Calculated properties

Task: estimate the r2SCAN+rVV10 result for a full inhibitor layer of 1,2,4-triazole (bound by triazole → C2H3N3*) on bare Mo(110) (1.54 nm² cell, 2.6 molecules per nm²).
Answer: mean d_C-Mo at the adsorbate-surface interface 2.44 angstrom, mean d_N-Mo at the adsorbate-surface interface 2.14 angstrom, mean net Bader charge of the largest adsorbed fragment per molecule -2.04 e and inhibitor-induced change in the dipole moment of the cell, relative to the uninhibited surface, positive if its positive end points away from the surface 1.03 e Å